First-principles data

According to BEEF-vdW, the (100) surface of Y4Ga2O [I4/mmm] (6.7 Å film) (remark: doubtful: it includes the strain energy of another functional's geometry) has a surface energy σ of 1.07 J m⁻².

According to PBEsol+DMFT, ZrPd7As2 [#69] has a maximum PM-phase persistent d-shell moment of 0.028 μB and a largest instantaneous d-electron local moment of 0.760 μB.

At the r2SCAN+SOC level, the (100) surface of HfAsP [P4/nmm] (10.7 Å film) shows an E_vac − EF of 4.44 eV.

According to PBEsol+D3(BJ), Ba2Ca2Ag4Te3SF4 [#107] has a mh* (harmonic average over directions) of 0.465 m_e.

According to PBEsol, a (010) slab of Au3In2Sn [#11] (d_slab = 7.7 Å) (remark: doubtful) has an electronic DOS in a window of about ±0.2 eV centered on the Fermi energy of 0.428 states/eV per atom.

According to r2SCAN, Sn substituting for In (site 8 of 8) in Mg2In4Ga [P1] (1 in 16) has an electronic DOS in a window of about ±0.4 eV centered on the Fermi energy of 0.381 states/eV per atom.

According to PBEsol, Mn2Fe2Co3 [#44] (remark: doubtful) has a polycrystalline P-wave velocity of 6.654 km s⁻¹, a speed of sound (shear waves, polycrystal) of 3.929 km s⁻¹ and a Debye temperature derived from elastic moduli of 596.5 K.

According to r2SCAN+SOC, a (010) slab of MgZn2Te3 [#36] (d_slab = 11.4 Å) (remark: doubtful: it includes the strain energy of another functional's geometry) has a surface energy σ of 0.36 J m⁻².

According to PET-OMAD-S+D3(BJ) (machine-learned potential), AgAl2In3Se8 [#81] has an arithmetic mean of the Voigt and Reuss shear moduli of 20.26 GPa, a modulus of elasticity (Hill average) of 52.80 GPa, a maximum zone-centre phonon frequency ω_max of the modelled cell of 391.3 cm⁻¹, an energy of mixing ΔE_mix (reference states: AgIn5Se8 and AgAl5Se8, both in space group P-42m) of -4.808 meV atom⁻¹, a Poisson's ratio from the Hill-averaged bulk and shear moduli of 0.303 and a polycrystalline P-wave velocity of 3.628 km s⁻¹.

According to HSE06, cadmium substituting for zinc in wurtz-stannite CZSiS (site fraction 1/4) has a substitutional energy of 0.39 eV.

According to HSE06, calcium substituting for barium (site 2 of 2) in BaGaGe [#194] (site fraction 1/12) has an electronic DOS in a window of about ±0.4 eV centered on the Fermi energy of 0.361 states/eV per atom.

According to r2SCAN, a neutral vacant barium site (15-fold site) in Ba6Mg7 [#166] (periodic cell with 26 atoms) has an average outward displacement of the defect's nearest neighbors of 0.038 angstrom and a maximum host-atom displacement Δr_max of 0.158 angstrom.